Simulation summary

C in Fd-3m, Si_{i}, neutral, 2 unpaired electrons by hybrid DFT (HSE06) (remark: from a small supercell, whose images affect the defect strongly) -> on-site force constant of Si along the softest direction 42.3 eV/Å², intermediate principal value of the onsite force-constant tensor Φii of the silicon atom 50.7 eV/Å², Si self-force constant along the stiffest principal axis 58.0 eV/Å²
BN in F-43m, Si on N's site, charge -1 by DFT (r2SCAN) -> diagonal element of the isotropic on-site force-constant matrix of Si 48.8 eV/Å²
cubic BAs in F-43m, Si on B's site, charge +1 by DFT (r2SCAN) -> diagonal element of the isotropic on-site force-constant matrix of Si 20.0 eV/Å²
c-BP, Si_{i}, neutral by DFT (r2SCAN) -> on-site force constant of Si along the softest direction 8.2 eV/Å², intermediate principal value of the onsite force-constant tensor Φii of the silicon atom 15.2 eV/Å², Si self-force constant along the stiffest principal axis 31.9 eV/Å²
wurtzite AlN in P63mc, Si on Al's site, charge +1 by hybrid DFT (HSE06) -> on-site force constant of Si along the softest direction 30.6 eV/Å², intermediate principal value of the onsite force-constant tensor Φii of the silicon atom 32.4 eV/Å², Si self-force constant along the stiffest principal axis 32.4 eV/Å²